Simulation summary

[PBE] ZrNbB2 (Amm2): V/N = 12 Å³ per atom